Calculations on a free-standing (111) nanofilm (thickness 1.4 nm) of cubic Co (Fm$\bar{3}$m, #225) (7 ML thick) with PBEsol yield a maximum atomic magnetic moment of 1.70 μB, a minimum local magnetic moment (negative if antiparallel to the largest) of 1.60 μB and a net magnetic moment per 7-atom cell (sum of atomic moments) of 11.47 μB.